DFT results

Compound, Symmetry, System, Functional, Remark, Result
HfO₄Zr, Pc, "Ta-vacancy pair (Ta(Hf)–Va(O)), polar orthorhombic polymorph, (001) planes occupied alternately by hafnium and zirconium, defect of net charge -3 at the oxygen position 2.04 to 2.16 Å from 2 Zr and 2.13 Å from 1 Hf", DFT (r2SCAN), such values missed their lab check, O 1s binding energy shift relative to defect-free bulk in the initial-state approximation (single atom 4.9 Å from the defect centre) -0.57 eV; O 1s binding energy shift relative to defect-free bulk in the initial-state approximation (single atom 5.3 Å from the defect centre) -0.58 eV
In2O3 (Ia-3) with Se on 4.17% of the O sites (1.9×10²¹ cm⁻³), -, "periodic array of neutral dopants, at the undoped r2SCAN lattice, no spin-orbit coupling", LAK on r2SCAN geometries, not checked against measurements, "calculated mean energy of the lowest impurity band in the gap above the valence band edge 0.32 eV; calculated minimum energy of the lowest impurity band in the band gap, measured from the valence band maximum 0.13 eV; calculated upper edge of the lowest in-gap impurity band above the VBM 0.48 eV; fractional occupation of the lowest impurity band within the gap 100 %; Se weight of the lowest impurity band in the band gap 25 %; Se-neighbor fraction of the lowest IB in the gap 9 %"
monoclinic ZrO2, P21/c, "Te on O's site, charge -1, spin 1/2, on the O site with 3 Zr at a mean 2.09 Å, about C1 symmetry, nucleus: O with 4 Zr at 2.14 to 2.28 Å, 2.25 Å from the atom with the most spin", PBEsol on HSE06 geometries, -, ¹⁷O isotropic hyperfine coupling constant 2.16 MHz; ¹⁷O dipolar hyperfine coupling T (A∥ = a_iso + 2T) -2.05 MHz; ¹⁷O quadrupolar coupling constant C_Q -0.85 MHz; integrated spin magnetization in the atom's Voronoi volume 0.027 electrons
an antiparallel bilayer of MgCl2 on SnS2 in AbC CbA stacking, -, "sites lettered from the bottom, anions in capitals, strained to a common lattice", DFT (LDA), not checked against measurements, stacking energy with respect to AbC AcB 44.03 meV per unit cell; d_int (distance between the layers' facing atomic planes) 3.611 Å; electrostatic potential step Δφ across the slab (vacuum above minus below) 47.4 mV
HfSiO4, I41/amd, "Ge migration by the interstitial mechanism, path: the lowest for long-range travel along one line, charge +4", DFT (PBEsol), depends on the cell's size; not checked against measurements, diffusion energy barrier 1.08 eV
Σ7 (41-50)[0001] symmetric tilt grain boundary in hcp Zr, -, -, r2SCAN + Landauer transport, this method missed its lab check; may include another fault beside the boundary; a lower structure may exist; may depend on the cell's size; the boundary changed form in its last relaxation, specific resistance (resistance × area) 2.65 fΩ m²; mean probability of electron backscattering at the interface 55.9 %; ballistic Landauer conductance per unit area 0.2113 ×10¹⁵ S/m²
Si–N bond cleavage by aqueous HF₂⁻ in the silicon nitride cluster model Si(NH₂)₂(OH)-NHSiH₃, -, "no added explicit waters, c(etchant) = 1 mol dm⁻³, via an associative pathway", ωB97M-V/SMD//B3LYP-D4, "this method missed its lab check; with so few waters the separated reactants lie too high, so the etchant seems too reactive", "Gibbs free energy of the reactant complex relative to the separated reactants at 25 °C 6.6 kJ/mol; free energy of the Si–F bond-forming transition state TS1 relative to the isolated reactants at 25 °C 58.8 kJ/mol; Gibbs energy change from the separated reactants to the first intermediate (adduct) at 25 °C -16.6 kJ/mol; Gibbs energy ΔG of transition state 2 (transfer of hydrogen) relative to the infinitely separated reactants at 25 °C 53.5 kJ/mol; Gibbs free energy of the second intermediate (adduct) relative to the separated reactants at 25 °C 14.7 kJ/mol; relative free energy of the product complex (PC) at 25 °C, with the sum of the isolated reactants set to zero -38.9 kJ/mol"
rutile SnO2, P42/mnm, "vanadium (V, which isn't a vacancy) on Sn's site, net spin 0 μB at charge +1 and 1 μB at charge 0", r2SCAN + one-dimensional multiphonon theory with HSE06 coupling, "other routes probably dominate; depends on where the coupling is taken; such values missed their lab check badly, and real capture can be far faster", "direct NMP electron capture cross section, 300 K, charge state +1 2.1e-16 cm²"